Simulation summary

bare W(110) versus amorphous Si3N4 with 4.3 NH2 and 4.3 NH per nm², initial uptake of trichloro(cyclopentadienyl)hafnium after the inhibitor bis(dimethylamino)dimethylsilane (100 Pa; a layer with a one-molecule gap in each cell wherever it stays), precursor at 10 Pa by transition-state theory on r²SCAN+rVV10 (no better than guessing on published processes) (remark: this method missed its lab check on sticking probabilities; first steps on ideal surfaces, not a film's selectivity; one patch of a glass that a learned potential made; the slab has a lower form; this approach missed its lab check on selectivity; uptake on W(110) may be too high) → log10 of the uptake selectivity for W(110) over Si3N4 (ratio of rates) at 150 °C 0.8, log10 of the uptake selectivity for W(110) over Si3N4 (ratio of rates) at 250 °C 1.7, log10 of the uptake selectivity for W(110) over Si3N4 (ratio of rates) at 350 °C 2.5